First-principles data

Calculations on Co3NiCu2Sn2 (Fmmm, orthorhombic) with PBEsol+SOC yield a theoretical band gap of 0.00 eV.
With HSE06, we obtain for AlVO4 (F-43m, cubic) (-2% biaxial strain in the (001) plane) a theoretical band gap of 5.05 eV.
Calculations on Tl4GeBi2S (I-42m, tetragonal) with LDA yield a theoretical band gap of 0.00 eV.
Calculations on Sr2ZnAsBi (P2_1/m, monoclinic) with optB88-vdW (remark: doubtful: the gap is so narrow that the bands may be crossed or inverted) yield a theoretical band gap of 0.12 eV.
Calculations on Ba2AuBi (Fm-3m, cubic) (on the lattice of Ba2AuSb) with GW (G₀W₀@r2SCAN) yield a theoretical band gap of 0.93 eV.
With HSE06, we obtain for InB3N2As2 (P3m1, trigonal) a theoretical band gap of 0.00 eV.
Calculations on In2GaAlN4 (Pm) with evGW0@r2SCAN yield a theoretical band gap of 1.45 eV.
With HISS, we obtain for K3Ta2BiO9 (P-3m1, trigonal) (+1.5% biaxial strain in the (0001) plane) a theoretical band gap of 3.99 eV.
With mBEEF, we obtain for Nb3Mo4 (R-3m) a theoretical band gap of 0.00 eV.
Calculations on LiBa4AuC2O10 (I-42m, tetragonal) with PBEsol yield a theoretical band gap of 2.30 eV.
Calculations on Sc2S2Se (Immm, orthorhombic) (+2% uniaxial strain along [001]) with mBJ yield a theoretical band gap of 1.93 eV.
With HSE06, we obtain for Mo3PdSe8 (R-3, rhombohedral) a theoretical band gap of 0.00 eV.
With WC, we obtain for beta-KrF2 (P4_2/mnm, tetragonal) (at 1 GPa) a theoretical band gap of 2.68 eV.
Calculations on ZrSn2S6 (R-3, rhombohedral) with HSE06+D3(BJ) yield a theoretical band gap of 1.25 eV.
With AM05, we obtain for NiAgCu3 (Imm2) (+1.5% biaxial strain in the (001) plane) a theoretical band gap of 0.00 eV.
With HSE06, we obtain for Cu4P (I4/m, tetragonal) (on the lattice of Cu4As) a theoretical band gap of 0.00 eV.
With PBEsol, we obtain for Re3Al2Si4 (C2) a theoretical band gap of 0.00 eV.
Calculations on Au5Al3 (Cmmm, orthorhombic) with v2-sregTM yield a theoretical band gap of 0.00 eV.
Calculations on V3Cr2W7 (Immm, orthorhombic) (+3.6% biaxial strain in the (100) plane, other dimensions held) with HSE06 yield a theoretical band gap of 0.00 eV.
Calculations on SnGe3S8 (P-4, tetragonal) (on the lattice of SnGe3Se8) with GW (G₀W₀@r2SCAN) yield a theoretical band gap of 3.77 eV.
With RS-DDH, we obtain for Na3Ba3AsSb2 (P-62m, hexagonal) a theoretical band gap of 1.30 eV.
Calculations on Cd3Mg2S4Te (R3m) with HISS+SOC yield a theoretical band gap of 1.48 eV.
With TASK, we obtain for rutile GeO2 (P42/mnm) (+1% uniaxial strain along [001]) a theoretical band gap of 3.01 eV. Measurements on unstrained GeO2 (rutile, P42/mnm) find a band gap of 4.6 eV.
Calculations on La2Ga2O2Se3S (Pmc2_1, orthorhombic) with HSE06 yield a theoretical band gap of 2.72 eV.